## TiTcRhGe (F-43m)
r2SCAN meta-GGA results
nearest-neighbour Tc–Ge distance: 2.63 angstrom
nearest-neighbour Ti–Rh distance: 2.63 angstrom
nearest-neighbour Ti–Tc distance: 2.63 angstrom

## LiSbBr4 (P2/m, #10)
r²SCAN+rVV10 results
nearest-neighbour Li–Br distance: 2.73 angstrom
nearest-neighbour Sb–Br distance: 2.77 angstrom

## SrLaFeRuO6 (Pc, #7)
r²SCAN+U results
nearest-neighbour Ru–O distance: 1.95 angstrom
nearest-neighbour Fe–O distance: 1.98 angstrom
nearest-neighbour La–O distance: 2.43 angstrom
nearest-neighbour Sr–O distance: 2.50 angstrom

## Sc6Ni2Sb (Immm, #71)
r2SCAN meta-GGA results
nearest-neighbour spacing d(Ni–Ni): 2.45 angstrom
nearest-neighbour Sc–Ni distance: 2.50 angstrom
nearest-neighbour Sc–Sb distance: 2.89 angstrom

## LaAg6In6 (Immm, #71)
r2SCAN meta-GGA results
nearest-neighbour spacing d(Ag–Ag): 2.86 angstrom
nearest-neighbour Ag–In distance: 2.88 angstrom
nearest-neighbour spacing d(In–In): 2.98 angstrom
nearest-neighbour La–In distance: 3.36 angstrom

## NiPt2Si4 (R-3m)
r2SCAN meta-GGA results
nearest-neighbour Ni–Si distance: 2.38 angstrom
nearest-neighbour Pt–Si distance: 2.38 angstrom

## YCr4Al8 (I4/mmm, #139)
r2SCAN meta-GGA results
nearest-neighbour spacing d(Cr–Cr): 2.60 angstrom
nearest-neighbour Cr–Al distance: 2.61 angstrom
nearest-neighbour spacing d(Al–Al): 2.73 angstrom
nearest-neighbour Y–Al distance: 3.14 angstrom

## La2Cu4GaSi3 (P-4m2, #115)
r2SCAN meta-GGA results
nearest-neighbour Cu–Si distance: 2.42 angstrom
nearest-neighbour Cu–Ga distance: 2.46 angstrom
nearest-neighbour La–Si distance: 3.17 angstrom

## BaGaCr2O8 (P-3, #147)
r²SCAN+U results
nearest-neighbour Cr–O distance: 1.64 angstrom
nearest-neighbour Ga–O distance: 1.95 angstrom
nearest-neighbour Ba–O distance: 2.91 angstrom

## C12H14Cu3N16O6 (P-1, #2)
r²SCAN+rVV10 results
nearest-neighbour Cu–N distance: 1.97 angstrom

## MnPd3Al (Cmcm, #63)
r2SCAN meta-GGA results
nearest-neighbour Pd–Al distance: 2.56 angstrom
nearest-neighbour Mn–Pd distance: 2.59 angstrom

## Mo2(PO4)3 (P1, #1)
r²SCAN+U results
nearest-neighbour P–O distance: 1.50 angstrom
nearest-neighbour Mo–O distance: 1.88 angstrom

## Mn3Ni12Ge (P4/mmm, #123)
r2SCAN meta-GGA results
nearest-neighbour Ni–Ge distance: 2.49 angstrom
nearest-neighbour spacing d(Ni–Ni): 2.49 angstrom
nearest-neighbour Mn–Ni distance: 2.50 angstrom

## La3Fe2B2N3 (I4/mmm, #139)
r2SCAN meta-GGA results
nearest-neighbour B–N distance: 1.44 angstrom
nearest-neighbour Fe–B distance: 2.27 angstrom
nearest-neighbour La–N distance: 2.58 angstrom

## Tm2H4Se (R-3m)
r2SCAN meta-GGA results
nearest-neighbour Tm–H distance: 2.13 angstrom
nearest-neighbour Tm–Se distance: 2.89 angstrom

## Zr4NbPd3 (P4/mmm, #123)
r2SCAN meta-GGA results
nearest-neighbour Zr–Pd distance: 2.87 angstrom
nearest-neighbour Zr–Nb distance: 2.94 angstrom